DFT results

formula	symmetry	case	functional	remark	result
Y4N2S2Se	C2/m	(010) surface, 3.8 Å film	HSE06 hybrid DFT	-	ionization energy 6.1 eV
Al$_{3}$Ni$_{3}$PtCo	P4mm	-	HSE06 hybrid DFT	doubtful: it includes the strain energy of another functional's geometry	formation energy -0.5 eV/atom
AlIn$_{3}$AsSb$_{3}$	C2	Al$_{\mathrm{As}}$[0] defect, 48-atom cell, chemical potentials of the pure elements	r2SCAN meta-GGA	doubtful	ΔE$_{f}$ 2.2 eV
Pd$_{4}$FeZr	F$\bar{4}$3m	-	r²SCAN-L	-	average DOS within approximately ±0.4 eV of the Fermi level 0.992 states/eV per atom; DOS spin polarization near E$_{F}$ -56.50 %; maximum local spin moment 3.108 μ_B
(10$\bar{1}$0) Ga$_{3}$RhY$_{3}$Si$_{2}$ surface	P$\bar{6}$2m	film thickness 17.7 Å	DFT (PBEsol)	-	average DOS within approximately ±0.2 eV of the Fermi level 0.384 states/eV per atom
AlMo$_{2}$C	R3m	-	r2SCAN meta-GGA	-	average DOS within approximately ±0.2 eV of the Fermi level 0.513 states/eV per atom; Fermi velocity averaged over the Fermi surface 4.536 10⁵ m/s
Mg$_{4}$RbCs$_{3}$P$_{4}$	I4mm	-	DFT (PBEsol)	-	computed energy band gap 1.4 eV
(110) Zn$_{4}$TiZr$_{5}$ surface	P4/mmm	film thickness 6.9 Å	HSE06 hybrid DFT	-	average DOS within approximately ±0.2 eV of the Fermi level 0.789 states/eV per atom
TiCuGe	P6$_{3}$mc	Cu$_{\mathrm{Ge}}$[0] defect, 36-atom cell, chemical potentials of the pure elements	r2SCAN meta-GGA	-	ΔE$_{f}$ 0.9 eV
Ga$_{5}$In$_{2}$Sb$_{7}$	P1	Sn$_{\mathrm{Sb}}$ defect (site 5 of 7), 1 out of 14	optB86b-vdW	doubtful: it includes the strain energy of another functional's geometry	ΔE$_{sub}$ 0.5 eV
(001) Mo$_{2}$Hf$_{2}$C$_{3}$ surface	C2/m	film thickness 15.6 Å	vdW-DF3-opt2	-	average DOS within approximately ±0.2 eV of the Fermi level 0.515 states/eV per atom
Hf$_{2}$Sc$_{7}$	P$\bar{3}$1m	-	r²SCAN+SOC	-	average DOS within approximately ±0.4 eV of the Fermi level 1.488 states/eV per atom
YNaP2S6	No. 2	neutral P vacancy defect (site 1 of 2), vs. pure elements, 40 atoms/cell	DFT (PBEsol)	-	ΔE$_{f}$ 3.1 eV
PdAu4Ag4	I4/mmm	(001) surface, 6.0 Å film	DFT (PBEsol)	-	workfunction 4.8 eV
(100) AlMo surface	P4/nmm	film thickness 8.0 Å	r2SCAN meta-GGA	-	surface formation energy 2.7 J/m2
GaInZn$_{4}$La$_{2}$	Pmm2	-	DFT (PBEsol)	-	average DOS within approximately ±0.4 eV of the Fermi level 0.457 states/eV per atom; mixing energy relative to LaZn$_{2}$In and LaZn$_{2}$Ga in the Pmma structure 11.24 meV per atom
In$_{2}$AuPd$_{8}$	C2/m	-	SG4	doubtful: it includes the strain energy of another functional's geometry	formation energy -0.3 eV/atom
Fe3Al2Si3	P-1	W substituting for Fe (8-fold site), 1 in 12	vdW-DF-cx	doubtful: the moment doesn't fit the electron count, so bands are partly filled on this k-mesh	computed energy gap between occupied and unoccupied states 0.000 eV
Ti$_{4}$SiC$_{2}$S	P$\bar{6}$m2	B$_{\mathrm{C}}$ defect, 1 out of 8	DFT (PBEsol)	-	ΔE$_{sub}$ 0.9 eV
(11$\bar{2}$0) NiPdCo$_{4}$ surface	P$\bar{6}$m2	film thickness 5.1 Å	HSE06 hybrid DFT	doubtful: it includes the strain energy of another functional's geometry	surface formation energy 1.7 J/m2
Al$_{7}$P$_{2}$As$_{5}$	Cm	V$_{\mathrm{As}}$[0] defect (site 4 of 5), 42-atom cell, chemical potentials of the pure elements	DFT-LDA	doubtful: it includes the strain energy of another functional's geometry	ΔE$_{f}$ 4.1 eV
AgPdSc	I4mm	Pt$_{\mathrm{Pd}}$ defect, 1 out of 9	BEEF-vdW	doubtful: it includes the strain energy of another functional's geometry	ΔE$_{sub}$ -0.5 eV
BiHgBaRb	F$\bar{4}$3m	-	HSE06 hybrid DFT	-	computed energy band gap 1.1 eV
MgB$_{2}$F$_{8}$	C2/m	atomically thin sheet, 2 layers thick	mTASK	-	ionization energy 11.1 eV